DFT results

K3Cu2InF9 in C2/m
functional: DFT (r2SCAN)
net spin moment: 0.07 μ_B/atom

NaBeCrTe3 in Cmcm, No. 63
functional: r2SCAN+rVV10
net spin moment: 0.50 μ_B/atom